DFT results

r2SCAN meta-GGA gives KLaTi2O6 in C2/m a d_min(Ti–first shell) of 1.743 Å and a first-shell Ti bond distance (max.) of 1.966 Å.
HSE06 hybrid DFT predicts that Bi2Ti4O11 in C2/m has a d_min(Ti–first shell) of 1.783 Å and a first-shell Ti bond distance (max.) of 2.269 Å.